Computed values

gaseous Rh(EtCp)(CO)2, name: dicarbonyl(ethylcyclopentadienyl)rhodium by r2SCAN-D4//ωB97X-D3(BJ) (remark: not checked against measurements) → first vertical ionization energy 7.42 eV, adiabatic ionization potential 7.22 eV, adiabatic electron affinity EA_ad 0.74 eV, anion vertical electron detachment energy (VEDE) 1.38 eV
one La atom dissolved in the fluorosilicate dielectric (SiOF) with 7% F, mean over cells' lowest sites by PBEsol on r2SCAN geometries (remark: not checked against measurements; the glass is a bond-switching model) → charge-state transition level (3+/1+) referenced to the VBM 1.95 eV, charge-state transition level (1+/0) referenced to the VBM 4.88 eV